Crystal & Symmetry & Theory & Calculated band gap [eV] \\
\hline
GaSeCl & Pnnm & DD-RSH-CAM with spin-orbit coupling & 4.5 \\
AgI3 & Immm & r²SCAN+rVV10 & 0.0 \\